Simulation summary

- Hf₂GaSi (P2₁/m, no. 11): DFT-r2SCAN ΔHf -0.76 eV/atom